Calculated properties

DFT-r2SCAN gives Heusler ScPd2Al a mean Bader charge on scandium atoms of 1.64 e, a mean Bader charge on palladium atoms of -1.44 e and a mean Bader charge on aluminum atoms of 1.24 e.

r²SCAN+rVV10 gives monoclinic TlAgPdBr5 [C2/c] a mean Bader charge on thallium atoms of 0.71 e, a mean Bader charge on silver atoms of 0.56 e, a mean Bader charge on palladium atoms of 0.62 e and a mean Bader charge on bromine atoms of -0.38 e.

DFT-r2SCAN predicts that orthorhombic SrV2O6 (strontium metavanadate) [Pnma] has a mean Bader charge on strontium atoms of 1.69 e, a mean Bader charge on vanadium atoms of 2.29 e and a mean Bader charge on oxygen atoms of -1.05 e.

DFT-r2SCAN predicts that orthorhombic Ca2PdSn [Amm2] has a mean Bader charge on calcium atoms of 1.36 e, a mean Bader charge on palladium atoms of -1.50 e and a mean Bader charge on tin atoms of -1.22 e.

r²SCAN+rVV10 predicts that Ta4SeS [P4mm] has a mean Bader charge on tantalum atoms of 0.54 e, a mean Bader charge on selenium atoms of -0.96 e and a mean Bader charge on sulfur atoms of -1.19 e.

r²SCAN+rVV10 predicts that triclinic K2RaBr6 [P-1] has a mean Bader charge on potassium atoms of 0.85 e, a mean Bader charge on radium atoms of 1.60 e and a mean Bader charge on bromine atoms of -0.55 e.

DFT-r2SCAN predicts that cubic Mn3Ga [Fm-3m] has a mean Bader charge on manganese atoms of 0.22 e and a mean Bader charge on gallium atoms of -0.66 e.

r²SCAN+rVV10 predicts that rhombohedral MgSeO3·6H2O [R3] has a mean Bader charge on magnesium atoms of 1.78 e, a mean Bader charge on hydrogen atoms of 0.64 e, a mean Bader charge on selenium atoms of 2.06 e and a mean Bader charge on oxygen atoms of -1.28 e.

DFT-r2SCAN predicts that NaAuSn [Pnma] has a mean Bader charge on sodium atoms of 0.82 e, a mean Bader charge on gold atoms of -1.11 e and a mean Bader charge on tin atoms of 0.29 e.

r²SCAN+rVV10 gives monoclinic Ni2VTe3 [P21/m] a mean Bader charge on nickel atoms of -0.11 e, a mean Bader charge on vanadium atoms of 1.15 e and a mean Bader charge on tellurium atoms of -0.31 e.

r²SCAN+rVV10 gives triclinic C8H8N2O3 [P-1] a mean Bader charge on carbon atoms of 0.47 e, a mean Bader charge on hydrogen atoms of 0.34 e, a mean Bader charge on oxygen atoms of -1.26 e and a mean Bader charge on nitrogen atoms of -1.37 e.

DFT-r2SCAN predicts that tetragonal Y2Pt3AgGe4 [P-4m2] has a mean Bader charge on yttrium atoms of 1.81 e, a mean Bader charge on platinum atoms of -1.33 e, a mean Bader charge on silver atoms of -0.27 e and a mean Bader charge on germanium atoms of 0.16 e.

r²SCAN+rVV10 predicts that monoclinic Ba7As4O [C2/m] has a mean Bader charge on barium atoms of 1.29 e, a mean Bader charge on arsenic atoms of -1.90 e and a mean Bader charge on oxygen atoms of -1.44 e.

r²SCAN+rVV10 gives monoclinic C9H18ClNO2 [P21] a mean Bader charge on carbon atoms of 0.27 e, a mean Bader charge on hydrogen atoms of 0.10 e, a mean Bader charge on oxygen atoms of -1.20 e, a mean Bader charge on nitrogen atoms of -1.15 e and a mean Bader charge on chlorine atoms of -0.77 e.

DFT-r2SCAN gives orthorhombic Gd3Ir [Pnma] a mean Bader charge on gadolinium atoms of 0.86 e and a mean Bader charge on iridium atoms of -2.58 e.

DFT-r2SCAN predicts that orthorhombic Ti5Ga2Si2 [Cmce] has a mean Bader charge on titanium atoms of 1.20 e, a mean Bader charge on gallium atoms of -1.33 e and a mean Bader charge on silicon atoms of -1.68 e.

DFT-r2SCAN predicts that hexagonal Co3Rh [P63/mmc] has a mean Bader charge on cobalt atoms of 0.18 e and a mean Bader charge on rhodium atoms of -0.53 e.

DFT-r2SCAN predicts that tetragonal V2WMo [P4/mmm] has a mean Bader charge on vanadium atoms of 0.69 e, a mean Bader charge on tungsten atoms of -0.79 e and a mean Bader charge on molybdenum atoms of -0.59 e.

DFT-r2SCAN gives KZnIn6 [P4/mmm] a mean Bader charge on potassium atoms of 0.77 e, a mean Bader charge on zinc atoms of -0.21 e and a mean Bader charge on indium atoms of -0.09 e.

DFT-r2SCAN gives Ta4W [I4/m] a mean Bader charge on tantalum atoms of 0.22 e and a mean Bader charge on tungsten atoms of -0.87 e.

DFT-r2SCAN gives hexagonal BaZnSn [P63/mmc] a mean Bader charge on barium atoms of 1.28 e, a mean Bader charge on zinc atoms of -0.22 e and a mean Bader charge on tin atoms of -1.06 e.

DFT-r2SCAN gives trigonal Mn4FeGe3 [P-31m] a mean Bader charge on manganese atoms of 0.53 e, a mean Bader charge on iron atoms of 0.12 e and a mean Bader charge on germanium atoms of -0.74 e.

DFT-r2SCAN predicts that SrHAsO4 [P2/c] has a mean Bader charge on strontium atoms of 1.70 e, a mean Bader charge on hydrogen atoms of 0.63 e, a mean Bader charge on arsenic atoms of 2.81 e and a mean Bader charge on oxygen atoms of -1.28 e.

r²SCAN+rVV10 predicts that orthorhombic BaLaAuSeS2 [Cmcm] has a mean Bader charge on barium atoms of 1.49 e, a mean Bader charge on lanthanum atoms of 1.87 e, a mean Bader charge on gold atoms of -0.16 e, a mean Bader charge on selenium atoms of -0.96 e and a mean Bader charge on sulfur atoms of -1.12 e.